We ran r²SCAN on an O atom (bonded to 4 Ga; 3.70 Å from the defect) at interstitial H (charge +1; as a hydroxyl; nearest metals Ga at 2.4 Å, Ga at 2.6 Å, Ga at 2.6 Å, Ga at 3.1 Å and Ga at 3.4 Å) in a-Ga2O3 (remark: such values missed their lab check; a learned potential made the glass; includes a lasting rearrangement of the glass) and found that its ¹⁷O quadrupolar coupling constant C_Q is -0.71 MHz and its electric field gradient asymmetry parameter is 0.08.
When a Ga atom (bonded to 4 O; 3.89 Å from the defect) at interstitial H (charge -1; as a hydroxyl; nearest metals Zn at 2.5 Å, In at 2.7 Å, Ga at 2.8 Å, In at 2.8 Å and In at 3.0 Å) in amorphous indium gallium zinc oxide with an atomic ratio of In:Ga:Zn = 1:3:2 is calculated with HSE06 on r²SCAN geometries (remark: such values missed their lab check; a learned potential made the glass; metals trap two of the electrons, and in HSE06 such forms are almost never as stable as charge +1; includes a lasting rearrangement of the glass), the ⁷¹Ga quadrupolar coupling constant C_Q is -14.9 MHz.
We ran r²SCAN on polar orthorhombic (Pca21) ZrO2 with Al on 6.25% of the cation sites and Ta on 6.25% of the cation sites (stress-free, one quasi-random Zr28Al2Ta2O64 cell, single domain, axis 1 the long one and 3 along the polarization as counted from fluorite) (remark: not checked against measurements) and found that its C44 is 80 GPa, its C55 is 62 GPa and its C66 is 103 GPa.
We ran detailed balance with unit sticking on optB88-vdW//rev-vdW-DF2 on SiCl3I* on Si-terminated TaSi2(10-12) (remark: the same calculation in rev-vdW-DF2 missed its lab check on binding energies) and found that its log10 k_des (s⁻¹) at 200 °C is 10.9, its log10 k_des (s⁻¹) at 300 °C is 11.8 and its log10 k_des (s⁻¹) at 400 °C is 12.5.
When the reaction MoO2I2(g) + CH3OH(g) → Mo(s) + HCHO(g) + O2(g) + 2 HI(g) is calculated with optB88-vdW//rev-vdW-DF2 (remark: this method missed its lab check, putting depositions too far uphill), the reaction energy (electronic) is 6.79 eV, the ΔG at 200 °C with each gas at 1 bar is 5.22 eV, the ΔG at 300 °C with each gas at 1 bar is 4.97 eV and the ΔG at 400 °C with each gas at 1 bar is 4.71 eV.
We ran rev-vdW-DF2//r²SCAN+rVV10 on the reaction C6H5S* + H2 → PhSH + H* at a full inhibitor layer of benzenethiol (bound by PhSH + OH* → C6H5S* + H2O; 2.7 per nm²) on a-Al2O3 (7.2 OH/nm²) (1.11 nm² cell) (remark: r2SCAN+rVV10 missed its lab check on layers' densities and losses; one patch of a glass that a learned potential made; the reference surface relaxed to a lower form; the slab has a lower form) and found that its reaction energy to the adsorbed products, relative to the separated reactants is 0.81 eV, its overall energy change of reaction from isolated reactants to isolated products is 1.68 eV and its energy required to desorb the gaseous product is 0.86 eV.
We ran LC-ωPBE + transition-state theory with a kT/h prefactor on an unsaturated bond on a Si atom bonded to three other Si atoms, close to the interface of HfSiO4 on Si(001) (0.5 Å into the Si from interface 2, the lower (001) face of Si against HfSiO4, total charge 0, reaction: Si• + H2 → Si-H + H) (remark: one path at one site in one model; the released atom ends up bonded, not free; an end point may not be fully relaxed; more than one step, with one saddle converged; the same calculation in HSE06 missed its lab check) and found that its log10 of the ZPE-corrected forward rate constant in s⁻¹ at 125 °C is 1.6 and its log10 of the ZPE-corrected forward rate constant in s⁻¹ at 400 °C is 6.4.
When the reaction La* + 3 F* + 3 Si(CH3)3(OCH3)(g) → La vacancy + La(OCH3)3(g) + 3 SiF(CH3)3(g) at a top La atom (originally bonded to 9 F) on LaF3(0001) slab (1.33 nm² cell) is calculated with HSE06-D3(BJ)//r²SCAN+rVV10 (remark: r2SCAN+rVV10 missed its lab check on which materials etch), the energy of the overall reaction per atom removed is 6.21 eV.